DFT results

r²SCAN predicts that monoclinic Ca$_{3}$CuAu intermetallic (space group C2/m) has a principal component of the electric field gradient at the copper site of 3.86 ×10²¹ V/m², an electric field gradient asymmetry η at the copper nucleus of 0.45, a magnitude of the Cu quadrupole coupling constant of 20.5 MHz and a max. NQR freq. (Cu) of 10.6 MHz.

r2SCAN+rVV10 predicts that triclinic C$_{12}$H$_{10}$Br$_{2}$O$_{3}$ (space group P$\bar{1}$) has a bromine 4p occupation number per atom of 5.0 and a band center ε_4p − E$_{VBM}$ of occupied Br states of -2.13 eV.

r2SCAN+rVV10 predicts that orthorhombic UScPo$_{3}$ (space group Cmcm) has a μ$_{0M}$ of 0.21 T and a DOS spin polarization at E$_{F}$ of 73 %.

r²SCAN gives B2 LaMg a plasma frequency ω$_{p}$ of 3.63 eV, a root mean square (RMS) electron velocity on the Fermi surface of 3.80 ×10⁵ m/s and a resistivity–mean free path product (ρλ) of 15.9 ×10⁻¹⁶ Ω m².

HSE06 predicts that monoclinic HfTi$_{2}$Fe$_{4}$As$_{4}$ (hafnium titanium iron arsenide) (space group Pm) has a calculated band gap E$_{g}$ of 0.00 eV.

r²SCAN gives LiVTe3O12 (space group P2) an electron band mass of 2.00 mₑ.

r²SCAN predicts that monoclinic ZrAs$_{2}$O$_{7}$ (space group C2/c) has an energy separation ΔE to the next valence band of 0.00 eV.

r²SCAN gives orthorhombic AuZn$_{4}$Ga intermetallic (space group Imma) an ε$_{2}$ at 0.5 eV excluding the intraband (Drude) term of 133, an ε$_{2}$ at 0.75 eV excluding the intraband (Drude) term of 80, an ε$_{2}$ at 1 eV excluding the intraband (Drude) term of 61, an ε$_{2}$ at 1.25 eV excluding the intraband (Drude) term of 33, an ε$_{2}$ at 1.5 eV excluding the intraband (Drude) term of 25 and an ε$_{2}$ at 2 eV excluding the intraband (Drude) term of 32.